DFT-PBEsol predicts that a neutral Mg-on-Zn antisite in Mg3ZnO4 (R-3m) (32-atom cell, from the pure elements) has an E$_f$ of -2.92 eV.

DFT (LDA) gives a neutral P-on-Al antisite in GaAlP2 (P-4m2) (32-atom cell, from the pure elements) (remark: doubtful: it includes the strain energy of another functional's geometry) an E$_f$ of 3.10 eV.

DFT-PBE gives a neutral P vacancy (next to 3 B and 1 Ga) in monoclinic Al$_2$Ga$_2$BP$_5$ (Cm) (vs. pure elements, 30 atoms/cell) an E$_f$ of 2.38 eV.

MACE-MPA-0 (machine-learned potential) gives a neutral Sc vacancy in rhombohedral ScAgS$_2$ (R3m) (vs. pure elements, 28 atoms/cell) an E$_f$ of 6.80 eV.

WC gives a neutral interstitial O atom in rhombohedral InYN$_2$ (R$\bar{3}$m) (vs. pure elements, 28 atoms/cell) (remark: doubtful: it includes the strain energy of another functional's geometry) an E$_f$ of 0.22 eV.

PET-OMat-S (machine-learned potential) gives a neutral Ta vacancy in trigonal NbTaCN (P3m1) (vs. pure elements, 36 atoms/cell) an E$_f$ of 1.80 eV.

revTPSS gives a neutral Se vacancy (next to 3 Ti) in trigonal SnTiSe$_4$ (P$\bar{3}$m1) (vs. pure elements, 24 atoms/cell) (remark: doubtful: it includes the strain energy of another functional's geometry) an E$_f$ of 2.50 eV.

DFT-PBE gives a neutral O vacancy (6-fold site) in monoclinic NbKO$_3$ (Pm) (vs. pure elements, 30 atoms/cell) an E$_f$ of 4.50 eV.

PET-OMat-S (machine-learned potential) predicts that a neutral Al vacancy (site 1 of 3) in monoclinic Al$_3$Ga$_2$ScN$_6$ (Cm) (vs. pure elements, 36 atoms/cell) has an E$_f$ of 9.14 eV.

MACE-MPA-0 (machine-learned potential) gives a neutral Mo vacancy (site 1 of 2) in WMoN2 (P3m1) (32-atom cell, from the pure elements) an E$_f$ of 0.85 eV.

revPBE+D3(BJ) predicts that a neutral Al vacancy (next to 1 As and 3 Sb) in rhombohedral Al$_2$AsSb (R3m) (vs. pure elements, 28 atoms/cell) (remark: doubtful: it includes the strain energy of another functional's geometry) has an E$_f$ of 2.19 eV.

DFT (LDA) gives a neutral native C interstitial in rhombohedral TiSiC$_2$ (R3m) (vs. pure elements, 28 atoms/cell) (remark: doubtful: it includes the strain energy of another functional's geometry) an E$_f$ of 1.46 eV.

optB86b-vdW predicts that a neutral Hf-on-Zr antisite in tetragonal Zr$_2$TiHfO$_8$ (I$\bar{4}$2m) (vs. pure elements, 48 atoms/cell) (remark: doubtful: it includes the strain energy of another functional's geometry) has an E$_f$ of -0.27 eV.

SevenNet-l3i5+D3(BJ) (machine-learned potential) gives a neutral native Hf interstitial in CdI2-type HfS$_2$ (27-site supercell, μ_Hf at the Hf-rich limit) an E$_f$ of -1.96 eV.

DFT-r2SCAN predicts that a neutral Ag-on-Sn antisite in tetragonal SnNiAg$_2$ (P4/nmm) (vs. pure elements, 32 atoms/cell) (remark: doubtful) has an E$_f$ of 0.45 eV.

MACE-MPA-0 (machine-learned potential) predicts that a neutral O vacancy (next to 1 Ti) in monoclinic TiBaO$_3$ (Pm) (vs. pure elements, 30 atoms/cell) has an E$_f$ of 4.86 eV.

MACE-MPA-0 (machine-learned potential) predicts that a neutral Si vacancy (site 1 of 3) in monoclinic Zr$_2$TiHfSi$_4$O$_{16}$ (C2) (vs. pure elements, 24 atoms/cell) has an E$_f$ of 12.63 eV.

revPBE gives a neutral interstitial B atom in tetragonal ZrSiS (P4/nmm) (vs. pure elements, 24 atoms/cell) (remark: doubtful: it includes the strain energy of another functional's geometry) an E$_f$ of 3.54 eV.

PET-OMat-S (machine-learned potential) predicts that a neutral Ni vacancy (site 1 of 2) in tetragonal Ni$_3$CoSi$_8$ (P4/mmm) (vs. pure elements, 48 atoms/cell) has an E$_f$ of 2.49 eV.

DFT-PBE predicts that a neutral H vacancy (site 1 of 3) in monoclinic Ba$_2$H$_6$CoO$_6$ (P2$_1$/c) (vs. pure elements, 30 atoms/cell) has an E$_f$ of 0.89 eV.

DFT-PBE gives a neutral Ti-on-Si antisite (site 2 of 2) in monoclinic TiSi$_3$O$_8$ (C2/m) (vs. pure elements, 36 atoms/cell) an E$_f$ of -0.95 eV.

DFT-PBEsol gives a neutral Al-on-Sb antisite in InAlNSb (R3m) (28-atom cell, from the pure elements) (remark: doubtful: it includes the strain energy of another functional's geometry) an E$_f$ of 0.23 eV.

DFT-r2SCAN predicts that a neutral P vacancy in tetragonal PbMg$_4$P$_2$As$_2$ (P4/mmm) (vs. pure elements, 36 atoms/cell) (remark: doubtful: the cells may differ in a second way, such as a distortion that only some of them made, so their differences needn't come from the stated change) has an E$_f$ of -0.50 eV.

DFT-r2SCAN gives a neutral Te-on-P antisite in a sheet of AsPTe$_3$ (vs. pure elements, 30 atoms/cell) (remark: doubtful: it includes the strain energy of another functional's geometry) an E$_f$ of 0.49 eV.